First-principles data

formula & case & functional & remark & result \\
\hline
cubic In$_{2}$O$_{3}$ & Hg$_{In}$ center, 6-fold O-coordinated In site, mean distance 2.19 Å, total magnetic moment 1 μB for q = 0 and 0 μB for q = -1 & r2SCAN + one-dimensional multiphonon theory with HSE06 coupling & the host also self-traps holes; from an extrapolated curve; other routes probably dominate; such values missed their lab check badly, and real capture can be far faster & direct multiphonon capture cross-section at 300 K (hole capture at charge -1) 7.8e-15 cm² \\
OH adspecies on the Al termination of Ni$_{2}$Al$_{3}$(10$\bar{1}$1) & - & optB88-vdW//rev-vdW-DF2 & the same calculation in rev-vdW-DF2 missed its lab check & formation energy (against H2O(g) and H2(g)) -1.93 eV \\